At the DFT-PBEsol level, InAl2GaP4 [Cm] (remark: doubtful: it includes the strain energy of another functional's geometry) shows an energy of mixing from InGa3P4 and InAl3P4 in the Cm structure of 0.652 meV/atom.